When a Ga atom (bonded to 4 O; 3.62 Å from the defect) at interstitial H (charge +1; as a hydroxyl; nearest metals Ga at 2.6 Å, Ga at 2.6 Å, In at 2.7 Å, Zn at 2.8 Å and Ga at 2.8 Å) in amorphous In-Ga-Zn oxide (In:Ga:Zn = 2:3:1) is calculated with r²SCAN (remark: not checked against measurements; a learned potential made the glass; includes a lasting rearrangement of the glass; without the cell's charged background, about 0.2 eV higher per unit of positive charge; with the core hole its sign may differ), the initial-state Ga 1s binding-energy shift (relative to its element's mean in the defect-free film) is 0.16 eV and the initial-state Ga 1s binding-energy shift (relative to the same atom without the defect) is 0.04 eV.
When a Ga atom (bonded to 5 O; 3.66 Å from the defect) at an O vacancy holding two H (charge +2; as one H on metal and a hydroxyl; the missing O was bonded to 3 Ga; nearest metals Ga at 1.8 Å, Ga at 2.0 Å, Ga at 2.2 Å, Ga at 3.1 Å and Zn at 3.6 Å) in amorphous Ga-Zn oxide (Ga:Zn = 5:1) is calculated with r²SCAN (remark: not checked against measurements; a learned potential made the glass; without the cell's charged background, about 0.2 eV higher per unit of positive charge; with the core hole its sign may differ), the initial-state Ga 1s binding-energy shift (relative to its element's mean in the defect-free film) is 0.41 eV and the initial-state Ga 1s binding-energy shift (relative to the same atom without the defect) is 0.09 eV.
When a Ga atom (bonded to 5 O; 3.82 Å from the defect) at an O vacancy (charge 0; the missing O was bonded to 3 Ga; nearest metals Ga at 1.5 Å, Ga at 1.7 Å, Ga at 1.9 Å, Ga at 3.6 Å and Ga at 3.6 Å) in amorphous In-Ga oxide (In:Ga = 1:5) is calculated with r²SCAN (remark: not checked against measurements; a learned potential made the glass; with the core hole its sign may differ), the initial-state Ga 1s binding-energy shift (relative to its element's mean in the defect-free film) is -0.54 eV and the initial-state Ga 1s binding-energy shift (relative to the same atom without the defect) is -0.12 eV.
We ran r²SCAN on a Ga atom (bonded to 4 O; 3.78 Å from the defect) at an O vacancy holding one H (charge +1; as H on metal; the missing O was bonded to 2 Ga and 1 Zn; nearest metals Ga at 1.8 Å, Zn at 2.1 Å, Ga at 2.8 Å, Zn at 2.9 Å and Ga at 3.2 Å) in amorphous Ga-Zn oxide (Ga:Zn = 1:1) (remark: not checked against measurements; a learned potential made the glass; without the cell's charged background, about 0.2 eV higher per unit of positive charge; with the core hole its sign may differ) and found that its initial-state Ga 1s binding-energy shift (relative to its element's mean in the defect-free film) is 0.07 eV and its initial-state Ga 1s binding-energy shift (relative to the same atom without the defect) is 0.03 eV.
We ran r²SCAN on a Ga atom (bonded to 5 O; 2.55 Å from the defect) at an O vacancy holding two H (charge +2; as one H on metal and a hydroxyl; the missing O was bonded to 3 Ga; nearest metals Ga at 2.0 Å, Ga at 2.1 Å, Ga at 2.3 Å, Ga at 2.8 Å and Ga at 3.1 Å) in amorphous In-Ga oxide (In:Ga = 1:2) (remark: not checked against measurements; a learned potential made the glass; without the cell's charged background, about 0.2 eV higher per unit of positive charge; with the core hole its sign may differ) and found that its initial-state Ga 1s binding-energy shift (relative to its element's mean in the defect-free film) is 0.32 eV and its initial-state Ga 1s binding-energy shift (relative to the same atom without the defect) is 0.21 eV.
We ran r²SCAN on a Ga atom (bonded to 5 O; to 4 O without the defect; 2.54 Å from the defect) at interstitial H (charge -1; as a hydroxyl; nearest metals Ga at 2.5 Å, Ga at 2.5 Å, Ga at 2.6 Å, Ga at 3.0 Å and Ga at 3.1 Å) in amorphous GaZnO_x (Ga/Zn = 2/1) (remark: not checked against measurements; a learned potential made the glass; metals trap two of the electrons; includes a lasting rearrangement of the glass; without the cell's charged background, about 0.2 eV higher per unit of positive charge; with the core hole its sign may differ) and found that its initial-state Ga 1s binding-energy shift (relative to its element's mean in the defect-free film) is -0.59 eV and its initial-state Ga 1s binding-energy shift (relative to the same atom without the defect) is -0.38 eV.
When a Ga atom (bonded to 4 O; 3.47 Å from the defect) at an O vacancy (charge 0; the missing O was bonded to 1 Ga and 2 Zn; nearest metals Zn at 1.3 Å, Ga at 1.6 Å, Zn at 1.7 Å, Zn at 3.4 Å and Ga at 3.5 Å) in amorphous GaZnO_x (Ga/Zn = 1/2) is calculated with r²SCAN (remark: not checked against measurements; a learned potential made the glass; with the core hole its sign may differ), the initial-state Ga 1s binding-energy shift (relative to its element's mean in the defect-free film) is 0.26 eV and the initial-state Ga 1s binding-energy shift (relative to the same atom without the defect) is -0.03 eV.
When a Ga atom (bonded to 5 O; 3.23 Å from the defect) at an O vacancy with one H 3.0 Å away (charge -1; as H on metal; the missing O was bonded to 3 Ga; the metals nearest to the vacant site are Ga at 1.0 Å, Ga at 1.8 Å, Ga at 2.5 Å, Ga at 3.0 Å and Ga at 3.2 Å) in Ga2O3 with an amorphous structure is calculated with r²SCAN (remark: not checked against measurements; a learned potential made the glass; metals trap two of the electrons; includes a lasting rearrangement of the glass; without the cell's charged background, about 0.2 eV higher per unit of positive charge; with the core hole its sign may differ), the initial-state Ga 1s binding-energy shift (relative to its element's mean in the defect-free film) is -0.65 eV and the initial-state Ga 1s binding-energy shift (relative to the same atom without the defect) is -0.07 eV.
We ran r²SCAN on a Ga atom (neighbours O at 1.82, 1.83 and 1.88 Å; H at 1.67 Å; nearest metal Ga at 2.78 Å; 1.67 Å from the defect) at an O vacancy holding one H (charge -1; as H on metal; the missing O was bonded to 2 In and 2 Ga; nearest metals Ga at 1.7 Å, Ga at 1.9 Å, In at 2.9 Å, In at 3.4 Å and In at 3.4 Å) in amorphous In-Ga-Zn-O (In:Ga:Zn = 3:2:1) (remark: not checked against measurements; a learned potential made the glass; it may ionize in a larger cell; metals trap two of the electrons, and in HSE06 such forms are almost never as stable as charge +1; includes a lasting rearrangement of the glass; without the cell's charged background, about 0.2 eV higher per unit of positive charge; with the core hole its sign may differ) and found that its initial-state Ga 1s binding-energy shift (relative to its element's mean in the defect-free film) is 0.77 eV and its initial-state Ga 1s binding-energy shift (relative to the same atom without the defect) is 0.52 eV.
When a Ga atom (bonded to 4 O; 3.00 Å from the defect) at interstitial H (charge +1; as a hydroxyl; nearest metals Ga at 2.5 Å, In at 2.5 Å, Ga at 2.7 Å, In at 2.7 Å and Ga at 3.0 Å) in amorphous InGaO_x (In/Ga = 3/1) is calculated with r²SCAN (remark: not checked against measurements; a learned potential made the glass; includes a lasting rearrangement of the glass; without the cell's charged background, about 0.2 eV higher per unit of positive charge; with the core hole its sign may differ), the initial-state Ga 1s binding-energy shift (relative to its element's mean in the defect-free film) is -0.52 eV and the initial-state Ga 1s binding-energy shift (relative to the same atom without the defect) is -0.14 eV.
When a Ga atom (bonded to 5 O; to 4 O without the defect; 2.41 Å from the defect) at interstitial H (charge +1; as a hydroxyl; nearest metals Ga at 2.4 Å, Zn at 2.6 Å, In at 2.7 Å, Ga at 3.2 Å and Zn at 3.3 Å) in low-density non-crystalline InGaZnO4 (mass density 4.75 g/cm³) is calculated with r²SCAN (remark: not checked against measurements; a learned potential made the glass; includes a lasting rearrangement of the glass; without the cell's charged background, about 0.2 eV higher per unit of positive charge; with the core hole its sign may differ), the initial-state Ga 1s binding-energy shift (relative to its element's mean in the defect-free film) is -0.04 eV and the initial-state Ga 1s binding-energy shift (relative to the same atom without the defect) is -0.40 eV.
When a Ga atom (bonded to 4 O; 3.56 Å from the defect) at an O vacancy (charge +2; the missing O was bonded to 2 Ga and 1 Zn; nearest metals Ga at 1.4 Å, Zn at 2.2 Å, Ga at 2.5 Å, Zn at 2.7 Å and Zn at 2.8 Å) in amorphous In-Ga-Zn-O (In:Ga:Zn = 2:1:3) is calculated with r²SCAN (remark: not checked against measurements; a learned potential made the glass; includes a lasting rearrangement of the glass; without the cell's charged background, about 0.2 eV higher per unit of positive charge; with the core hole its sign may differ), the initial-state Ga 1s binding-energy shift (relative to its element's mean in the defect-free film) is 0.07 eV and the initial-state Ga 1s binding-energy shift (relative to the same atom without the defect) is 0.18 eV.
When a Ga atom (bonded to 6 O; 3.64 Å from the defect) at interstitial H (charge -1; as a hydroxyl; nearest metals In at 2.4 Å, Ga at 2.6 Å, In at 2.8 Å, Ga at 3.1 Å and Ga at 3.3 Å) in amorphous InGaO_x (In/Ga = 1/1) is calculated with r²SCAN (remark: not checked against measurements; a learned potential made the glass; metals trap two of the electrons, and in HSE06 such forms are almost never as stable as charge +1; without the cell's charged background, about 0.2 eV higher per unit of positive charge; with the core hole its sign may differ), the initial-state Ga 1s binding-energy shift (relative to its element's mean in the defect-free film) is -0.34 eV and the initial-state Ga 1s binding-energy shift (relative to the same atom without the defect) is -0.07 eV.
When a Ga atom (bonded to 4 O; 3.45 Å from the defect) at an O vacancy holding one H (charge +1; as H on metal; the missing O was bonded to 3 Ga; nearest metals Ga at 1.8 Å, Ga at 2.0 Å, Ga at 2.5 Å, Ga at 3.4 Å and In at 3.6 Å) in amorphous In-Ga-Zn oxide (In:Ga:Zn = 1:4:1) is calculated with r²SCAN (remark: not checked against measurements; a learned potential made the glass; without the cell's charged background, about 0.2 eV higher per unit of positive charge; with the core hole its sign may differ), the initial-state Ga 1s binding-energy shift (relative to its element's mean in the defect-free film) is 0.01 eV and the initial-state Ga 1s binding-energy shift (relative to the same atom without the defect) is 0.15 eV.
When a Ga atom (bonded to 4 O; to 5 O without the defect; 2.37 Å from the defect) at an O vacancy (charge +2; the missing O was bonded to 1 In, 2 Ga and 1 Zn; nearest metals Zn at 2.2 Å, Ga at 2.3 Å, Ga at 2.4 Å, In at 2.5 Å and Zn at 3.4 Å) in amorphous In-Ga-Zn-O (In:Ga:Zn = 3:1:2) is calculated with r²SCAN (remark: not checked against measurements; a learned potential made the glass; without the cell's charged background, about 0.2 eV higher per unit of positive charge; with the core hole its sign may differ), the initial-state Ga 1s binding-energy shift (relative to its element's mean in the defect-free film) is 0.05 eV and the initial-state Ga 1s binding-energy shift (relative to the same atom without the defect) is 0.08 eV.